Simulation summary

HSE06 hybrid DFT run on rocksalt InAs, neutral vacancy on the As sublattice, 32-atom host supercell finished: D(E) averaged from about 0.4 eV below to about 0.4 eV above EF = 0.377 states/eV per atom
HSE06 hybrid DFT run on orthorhombic SrCuO₂, Co at the Cu position, site fraction 1/8 (remark: doubtful) finished: D(E) averaged from about 0.4 eV below to about 0.4 eV above EF = 0.053 states/eV per atom, spin polarization near the Fermi level = -2.07 %, net magnetic moment of the simulation cell (spin only) = 2 μ_B
vdW-DF2 run on monoclinic In₄HgTe₃ (space group P2/c, No. 13), As at the Te position (site 2 of 3), site fraction 1/12 finished: D(E) averaged from about 0.4 eV below to about 0.4 eV above EF = 0.376 states/eV per atom
DFT (PBEsol) run on orthorhombic Mo₃Rh₅ (space group Amm2, No. 38), Mn at the Mo position (site 3 of 3), site fraction 1/12 finished: D(E) averaged from about 0.4 eV below to about 0.4 eV above EF = 0.812 states/eV per atom, spin polarization near the Fermi level = 1.16 %, net magnetic moment of the simulation cell (spin only) = 1.764 μ_B, maximum site-projected spin moment = 2.502 μ_B
r2SCAN meta-GGA run on tetragonal W₂MoAl (space group P4₂/mmc, No. 131), In at the Al position, site fraction 1/8 finished: D(E) averaged from about 0.4 eV below to about 0.4 eV above EF = 0.393 states/eV per atom
HSE06 hybrid DFT run on CaPd2P2 (space group P2/m), Ta substituting for Ca, 1 in 6 finished: D(E) averaged from about 0.4 eV below to about 0.4 eV above EF = 0.295 states/eV per atom
DFT (PBEsol) run on hexagonal YRh₃Sn₂ (space group P6mm, No. 183) finished: D(E) averaged from about 0.4 eV below to about 0.4 eV above EF = 0.342 states/eV per atom
BEEF-vdW run on hexagonal HfAuAl (space group P6₃/mmc, No. 194), neutral interstitial Au, 36-atom host supercell finished: D(E) averaged from about 0.4 eV below to about 0.4 eV above EF = 0.583 states/eV per atom
HSE06 hybrid DFT run on rhombohedral TiGaF₆ (space group R-3, No. 148), Sn at the Ti position, site fraction 1/4 finished: D(E) averaged from about 0.4 eV below to about 0.4 eV above EF = 0.132 states/eV per atom, spin polarization near the Fermi level = 99.73 %, net magnetic moment of the simulation cell (spin only) = 2 μ_B, maximum site-projected spin moment = 0.532 μ_B
DFT (PBEsol) run on cubic AuNiBi (space group F-43m, No. 216) finished: D(E) averaged from about 0.4 eV below to about 0.4 eV above EF = 0.508 states/eV per atom
WC run on tetragonal PdPtNi₂Ge₂ (space group P4mm, No. 99), Au at the Pd position, site fraction 1/4 finished: D(E) averaged from about 0.4 eV below to about 0.4 eV above EF = 0.300 states/eV per atom
r2SCAN meta-GGA run on hexagonal MgCu₂ (space group P6₃/mmc, No. 194) finished: D(E) averaged from about 0.4 eV below to about 0.4 eV above EF = 0.361 states/eV per atom
SG4 run on tetragonal ordered Hf₀.₇₅Ti₀.₂₅N (space group P4/mmm, No. 123), neutral vacancy on the Hf sublattice (site 2 of 2), 32-atom host supercell finished: D(E) averaged from about 0.4 eV below to about 0.4 eV above EF = 0.345 states/eV per atom
vdW-DF2 run on tetragonal NbPd₄ (space group I4/m, No. 87), neutral vacancy on the Pd sublattice, 40-atom host supercell finished: D(E) averaged from about 0.4 eV below to about 0.4 eV above EF = 0.752 states/eV per atom
r2SCAN meta-GGA run on tetragonal Pt₉ZnSn₂ (space group P4/mmm, No. 123), neutral vacancy on the Pt sublattice (site 3 of 4), 24-atom host supercell (remark: doubtful: the average over energy may be far from the value at the Fermi level itself, and can even change the other way) finished: D(E) averaged from about 0.4 eV below to about 0.4 eV above EF = 0.560 states/eV per atom
DFT (PBEsol) run on MAX-phase Mo₂GaC, vanadium at the Mo position, site fraction 1/16 finished: D(E) averaged from about 0.4 eV below to about 0.4 eV above EF = 0.590 states/eV per atom
WC run on cubic Ag₃Hg (space group Pm-3m, No. 221), Ga at the Hg position, site fraction 1/8 finished: D(E) averaged from about 0.4 eV below to about 0.4 eV above EF = 0.272 states/eV per atom
rVV10 run on tetragonal ZrNi₂Ge₃ (space group I4/mmm, No. 139), Bi at the Ge position (5-fold site), site fraction 1/12 finished: D(E) averaged from about 0.4 eV below to about 0.4 eV above EF = 0.441 states/eV per atom
r²SCAN+SOC run on TaMo3 (space group P4/mmm), neutral Mo vacancy (site 3 of 4), 32-atom cell finished: D(E) averaged from about 0.4 eV below to about 0.4 eV above EF = 0.640 states/eV per atom
SG4 run on AgIn (space group P6/mmm), Li substituting for Ag, 1 in 18 finished: D(E) averaged from about 0.4 eV below to about 0.4 eV above EF = 0.364 states/eV per atom
BEEF-vdW run on monoclinic Ti₃ZnAl (space group C2/c, No. 15) finished: D(E) averaged from about 0.4 eV below to about 0.4 eV above EF = 0.994 states/eV per atom
HSE06 hybrid DFT run on orthorhombic HfTi₃N (space group Amm2, No. 38) finished: D(E) averaged from about 0.4 eV below to about 0.4 eV above EF = 0.435 states/eV per atom
optPBE-vdW run on γ-TiAl, Ag at the Al position, site fraction 1/16 finished: D(E) averaged from about 0.4 eV below to about 0.4 eV above EF = 0.926 states/eV per atom
r²SCAN+SOC run on monoclinic BaPt₃As (space group C2/c, No. 15), Pd at the Pt position (9-fold site), site fraction 1/18 finished: D(E) averaged from about 0.4 eV below to about 0.4 eV above EF = 0.445 states/eV per atom
r2SCAN meta-GGA run on δ′-Ti2N (space group I41/amd), V substituting for Ti, 25% V finished: D(E) averaged from about 0.4 eV below to about 0.4 eV above EF = 0.532 states/eV per atom
r²SCAN+rVV10 run on monoclinic Zr₆FeZn (space group C2/m, No. 12), neutral vacancy on the Zr sublattice (12-fold site), 32-atom host supercell finished: D(E) averaged from about 0.4 eV below to about 0.4 eV above EF = 1.016 states/eV per atom, spin polarization near the Fermi level = -3.81 %, net magnetic moment of the simulation cell (spin only) = 4.457 μ_B, maximum site-projected spin moment = 2.203 μ_B
HISS run on Zn3GaO4 (space group I-42m), neutral O vacancy, 32-atom cell finished: D(E) averaged from about 0.4 eV below to about 0.4 eV above EF = 0.070 states/eV per atom
optB86b-vdW run on BaSn4Sb2 (space group R-3m), neutral Sn vacancy (10-fold site), 28-atom cell (remark: doubtful) finished: D(E) averaged from about 0.4 eV below to about 0.4 eV above EF = 0.455 states/eV per atom
DFT (PBEsol) run on orthorhombic LaIrAl (space group Pnma, No. 62) finished: D(E) averaged from about 0.4 eV below to about 0.4 eV above EF = 0.586 states/eV per atom, arithmetic mean of the Voigt and Reuss shear moduli = 30.76 GPa, E_Hill = 84.43 GPa, ν (Hill average) = 0.372, polycrystalline longitudinal elastic wave velocity vl = 3.944 km/s, shear sound speed (polycrystalline) = 1.779 km/s
N12 run on Ta2RuNi5 (space group Cmmm) finished: D(E) averaged from about 0.4 eV below to about 0.4 eV above EF = 0.620 states/eV per atom
rVV10 run on monoclinic Mo₃VSe₆Te₂ (space group Cm, No. 8), Al at the Mo position (next to 6 Se), site fraction 1/6 (remark: doubtful: it relaxed to a cell whose proportions differ from the given one's by over 8%) finished: D(E) averaged from about 0.4 eV below to about 0.4 eV above EF = 0.566 states/eV per atom, spin polarization near the Fermi level = 7.03 %, net magnetic moment of the simulation cell (spin only) = 1.727 μ_B, maximum site-projected spin moment = 0.615 μ_B
r2SCAN meta-GGA run on monoclinic WPt₄Cu₃ (space group C2/m, No. 12) finished: D(E) averaged from about 0.4 eV below to about 0.4 eV above EF = 0.519 states/eV per atom